Computed values

Q: What does r²SCAN give for CaMnZnP2 (P3m1)?
A: The ΔE_f is -0.9 eV per atom.

Q: What does GGA-PBEsol give for Mg2PtCu (Fm-3m)?
A: The ΔE_f is -0.5 eV per atom.

Task: estimate the r2SCAN+rVV10 result for KCl2F (R3m).
Answer: ΔE_f -1.5 eV per atom

Task: estimate the r2SCAN, of the electrons alone, at long wavelengths result for PdRuAs2S2 (P2_1).
Answer: birefringence Δn 0.436 and refractive index n 4.865